| compound | space group | functional | remark | formation energy [eV per atom] |
|---|---|---|---|---|
| BiSnCuSe3 | #11 | BEEF-vdW | doubtful: it includes the strain energy of another functional's geometry | -0.29 |
| NiCu6 | C2/m | MACE-MPA-0 (machine-learned potential) | - | 0.00 |